{"compound": "NaLi3Nb4N8", "space_group": "R-3m", "method": "DFT (PBEsol)", "remark": "doubtful: the cell and its end members may not have kept one structure", "formation energy referenced to the R-3m phases of NaNbN2 and LiNbN2 [meV per atom]": 20.62}
{"compound": "rock-salt AgCl", "system": "(001)-oriented surface, 16.8 Å thick", "method": "DFT (r2SCAN)", "IP [eV]": 5.76, "measured": "AgCl (Fm-3m): ionisation energy = 6 eV (photoemission threshold)"}
{"compound": "3R-MoSe2", "space_group": "R3m, no. 160", "system": "nanosheet, 2 ML", "method": "PBE0@PBE", "remark": "doubtful", "electron affinity (EA) [eV]": 3.34}
{"compound": "cubic ReSTe", "space_group": "F-43m, no. 216", "system": "(001)-oriented surface, 10.0 Å thick", "method": "DFT (PBE)", "remark": "doubtful: it includes the strain energy of another functional's geometry", "surface energy [J/m²]": 0.47}
{"compound": "laitakarite (Bi4Se3)", "space_group": "R-3m, no. 166", "method": "PBE+D3(BJ)", "unit-cell parameter a [Å]": 4.280, "length of lattice vector c [Å]": 39.40, "measured": "a = 4.27, c = 39.9 Å (single crystal)"}
{"compound": "rock-salt PbSe", "space_group": "Fm-3m", "system": "(001) surface, 15.3 Å film", "method": "WC", "remark": "doubtful: it includes the strain energy of another functional's geometry", "surface energy [J/m²]": 0.26}
{"compound": "orthorhombic LiAlH4", "space_group": "Cmm2, no. 35", "system": "V(Al)[0] defect, 48-atom supercell at +0.75% equibiaxial strain parallel to (110), pure elements as reservoirs", "method": "DFT (PBE)", "remark": "doubtful: it includes the strain energy of another functional's geometry", "energy of formation [eV]": 6.71}
{"compound": "In3Ga3P3SbAs2", "space_group": "Cm", "method": "optB88-vdW", "remark": "doubtful: it includes the strain energy of another functional's geometry", "formation energy referenced to the P1 phases of InGaPAs and InGaPSb [meV per atom]": 18.39}
{"compound": "hexagonal TiW2CN2", "space_group": "P-6m2, no. 187", "method": "DFT (PBE)", "remark": "doubtful: it includes the strain energy of another functional's geometry", "heat of formation [eV per atom]": -0.75}
{"compound": "HfZrC2", "space_group": "R-3m", "system": "(10-10) surface, 3.8 Å film", "method": "DFT (PBE)", "IP [eV]": 3.66}
{"compound": "orthorhombic In2GaAs2Sb", "space_group": "Imm2, no. 44", "system": "(010)-oriented surface, 12.9 Å thick", "method": "HSE06+D3(BJ)", "calculated min. direct gap [eV]": 1.147}
{"compound": "GeFe2O4", "space_group": "Fd-3m", "method": "RPBE", "net spin moment [μB/atom]": 1.14}